Computed values

We ran HSE06 on V_N near the interfaces of Si₃N₄ on polar-terminated GaN (2.2 Å into amorphous Si₃N₄ from interface 2 (N face, (0001̄), of GaN), site bonded to 3 Si) (remark: one site in one model; one charge is only metastable; the glass itself may hold the carrier; this method missed its lab check) and found that its ET,vert(-1→0) − EV(GaN) is 2.93 eV, its E(q = 0, geometry of q = -1) − E(q = 0, relaxed geometry) is 0.97 eV and its offset ΔQ of the potential energy minima in the configuration coordinate diagram, 0/-1 is 1.9 amu^½ Å.